| Crystal | Symmetry | Case | Method | Remark | Result |
|---|---|---|---|---|---|
| the reaction Ti(N(CH3)2)2(NH3)* → Ti(N(CH3)2)(NH3)* + N(CH3)2* on N/Ti-terminated TiN(100) | - | - | rev-vdW-DF2 | this method missed its lab check; a lower path, on which other bonds change too, may exist | forward activation barrier from the adsorbed reactant 1.72 eV |
| Si | Fd3̄m | W interstitial at the interstitial-type Frank partial dislocation, Burgers vector 1/3⟨111⟩, line along ⟨110⟩, fault plane (111), core structure: 5/7 ring, with every atom fourfold, one defect per 15.4 Å of line | HSE06 on r2SCAN geometries | the same calculation in r2SCAN missed its lab check | E_b to the dislocation (E_b > 0 attractive), E_F − E_VBM = 0.19 eV 1.24 eV; E_b to the dislocation (E_b > 0 attractive), E_F − E_VBM = 0.8 eV 1.42 eV |
| alpha-quartz SiO₂ | P3₂21 | As-on-O substitution (As_{O}) | r2SCAN with HSE06 band edges | such peaks were too low in GaN; this method missed its lab check on levels | PL peak position for radiative hole capture by the -1 charge state 4.26 eV |
| gaseous Ru(C2H4)(CO)4 | - | name: tetracarbonyl(ethylene)ruthenium | ωB97X-D3(BJ) | - | ZPE correction 2.410 eV |
| isolated slab with 8 metal-atom layers built from bulk ferroelectric Pca21 ZrO₂ in the (011) orientation | - | c as the polar axis, biaxial strain of -3%, OH⁻/H⁺ adsorbed on the positive/negative polar surfaces, 1 each per 36 Å² | r2SCAN on r2SCAN+rVV10 geometries | not checked against measurements; it may have no barrier to the lower form; rough, as the bare film leaves this phase; only metastable | formation energy per pair of surface charges from the clean film and H₂O (negative when energetically favoured) -0.623 eV |
| alpha-Ga₂O₃ | - | Ti-on-Ga substitution (Ti_{Ga}), +1 charge state, 1 × 10²⁰ defects per cm³, excluding phonon scattering by free carriers | HSE06 (partly with r2SCAN force constants) + T-matrix and Boltzmann transport | the same calculation in r2SCAN missed its lab check on dopants that give free carriers; the defect's scattering is probably a little low | lattice thermal conductivity perpendicular to the c axis at 300 K 13.8 W/(m K); lattice contribution to the thermal conductivity in the c direction at 300 K 15.1 W/(m K) |
| interstitial H near the interface of pseudomorphic Si₀.₇₅Ge₀.₂₅ on Si(001) | - | d = 1.3 Å from interface 1 into Si₀.₇₅Ge₀.₂₅, q = +1: 2 Si neighbours, q = -1: 1 Si neighbours | HISS | one site in one model; a metastable level in HSE06; the same calculation in HSE06 missed its lab check | defect transition level (0/-1) above E_V of Si₀.₇₅Ge₀.₂₅ 0.59 eV |
| a-InGaZnO (In:Ga:Zn = 2:1:3) | - | O atom (bonded to 1 In, 1 Ga and 1 Zn at 1.87 to 2.22 Å), melt-quench model no. 2, without defects | r2SCAN with semicore states | such values missed their lab check; a learned potential made the glass | ¹⁷O quadrupole coupling constant (C_Q) 4.26 MHz |
| InGaZnO₄ (amorphous) | - | Ga atom (bonded to 5 O; 3.98 Å from the defect) at interstitial H (charge -1; as H on metal; nearest metals Zn at 1.6 Å, In at 1.9 Å, Zn at 2.6 Å, Ga at 3.0 Å and In at 3.3 Å) | HSE06 on r2SCAN geometries | such values missed their lab check; a learned potential made the glass; usually not the lowest form at this charge; the sign means little, as η is near 1 | ⁷¹Ga quadrupole coupling constant (C_Q) -13.8 MHz |
| free pair of neutral zirconium and bismuth atoms | - | energetically lowest electronic state obtained | scalar-relativistic r2SCAN | - | energy of the highest occupied orbital at an internuclear distance of 2.4 Å -4.40 eV |
| gaseous CuClBr⁻ | - | singlet, anion of: bromochlorocopper | ωB97X-D3(BJ) | - | ZPE correction 0.048 eV |
| Pt₂Al | Pmma | crystal structure from r²SCAN, cell edges b, c, a in order of increasing length | r²SCAN | - | ⟨v_F⟩ 3.76 ×10⁵ m/s |